DFT results

Within PBE0-D3(BJ) on r2SCAN+rVV10 geometries, one Ne atom in non-crystalline InGaZnO4 (at one cell's bottleneck, in a ring of 2 Ga, 1 In, 2 Zn and 5 O atoms, centred 0.91 Å from the nearest atom of the undisturbed glass, closest contact Ne to Zn 2.15 Å) (remark: not checked against measurements; a learned potential made the glass; bonds of the glass change; the top is approximate, as no saddle converged) is found to have a permeation activation energy E_P (maximum along the most favorable pathway through the glass, measured from the free gas) of 2.18 eV and a migration barrier from the lowest-energy site to the highest saddle point on the most favorable path through the glass of 1.52 eV.
Within PBE0-D3(BJ) on r2SCAN+rVV10 geometries, one NO molecule in amorphous SiO2 network averaging 1/6 OH group per Si atom (model stoichiometry Si36O75H6) (at one cell's bottleneck, in a ring of 10 Si and 10 O atoms, centred 2.34 Å from the nearest atom of the undisturbed glass, closest contact N to O 2.51 Å) (remark: not checked against measurements; the glass is a bond-switching model; the search can miss sites where the gas takes an electron or reacts) is found to have a permeation activation energy E_P (maximum along the most favorable pathway through the glass, measured from the free gas) of 0.32 eV and a migration barrier from the lowest-energy site to the highest saddle point on the most favorable path through the glass of 0.61 eV.